Calculated properties

Formula; Case; Method; Remark; ²H quadrupolar coupling constant (C_Q) [MHz]; Electric-field-gradient (EFG) asymmetry η
amorphous InGaZnO4 (cooled at 270 K/ps); "H atom (neighbours Ga at 1.79 Å (which has 4 O), In at 1.94 Å (4 O); nearest O at 2.53 and 2.64 Å) at an O vacancy holding one H (charge +1; as H on metal; the missing O was bonded to 2 In and 1 Ga; nearest metals Ga at 1.5 Å, In at 2.2 Å, In at 2.7 Å, Ga at 3.5 Å and Ga at 3.6 Å)"; DFT (r2SCAN); "such values missed their lab check, which had only other elements; a learned potential made the glass"; 0.056; 0.19